According to r2SCAN, a 3R-AgNiO2(0001) slab (slab: large) has a H2O adsorption energy (r2SCAN) of -0.51 eV.